DFT results

Compound, Symmetry, System, Theory, Electronic density of states near the Fermi level (within about 0.4 eV) [states/eV per atom]
Ti5Rh3, P63/mcm, -, optPBE-vdW, 1.234
intermetallic Ca3Sn, "P63/m, No. 176", "neutral Ca self-interstitial, supercell size: 24 atoms", MVS, 0.521
Ti2PtPd, Cmmm, "Au substituting for Pd, 1 in 8", PBEsol, 1.060
vanadium boride VB3, "R-3m, No. 166", -, LDA, 0.218